Computed values

intermetallic Fe2NiAl4 in I4/mmm
functional: DFT-r2SCAN
formation enthalpy: -0.31 eV atom⁻¹

intermetallic ScTaNi2Pt4 in Pmm2
functional: DFT-r2SCAN
Sc 3d electron count per atom (filled states): 1.9
scandium 3d band centre (filled states only, Fermi level at zero): -2.87 eV
Ta 5d electron count per atom (filled states): 3.9
tantalum 5d band centre (filled states only, Fermi level at zero): -3.39 eV
Ni 3d electron count per atom (filled states): 8.8
nickel 3d band centre (filled states only, Fermi level at zero): -1.68 eV

intermetallic Ca3Ag8 in Im-3m
functional: DFT-r2SCAN
unscreened Drude plasma energy: 3.72 eV
lowest-energy plasmon: 8.38 eV
LSPR quality factor −ε′/ε″ (λ = 633 nm): 1.7
solar-weighted absorptance of an optically thick sample: 22 %
luminous transmittance of a 10 nm thick film: 45 %
average imaginary part of the interband relative permittivity (800–2500 nm): 48

intermetallic Y2PdZn3 in Pmm2
functional: DFT-r2SCAN
V_zz at the Pd nucleus: 11.7 ×10²¹ V/m²
asymmetry parameter of the electric field gradient at Pd: 0.31
modulus of the palladium nuclear quadrupole coupling e²Qq/h: 187 MHz
Pd NQR frequency ν_NQR (highest line): 55.2 MHz

intermetallic Ti3NbPd in C2/m
functional: DFT-r2SCAN
V_zz at the Nb nucleus: 5.73 ×10²¹ V/m²
asymmetry parameter of the electric field gradient at Nb: 0.45
modulus of the niobium nuclear quadrupole coupling e²Qq/h: 44.3 MHz
Nb NQR frequency ν_NQR (highest line): 7.26 MHz
V_zz at the Pd nucleus: -6.44 ×10²¹ V/m²
asymmetry parameter of the electric field gradient at Pd: 0.95

intermetallic Ru2NbIn in Fm-3m
functional: DFT-r2SCAN
formation enthalpy: -0.37 eV atom⁻¹

SrZr(PO4)2 in P-3m1
functional: DFT-r2SCAN
hole effective mass in the ab plane: 9.7 mₑ
hole effective mass along the c axis: 5.2 mₑ

EuBe3O4 (europium beryllium oxide) in P-62c
functional: DFT-HSE06
theoretical minimum direct band gap: 2.49 eV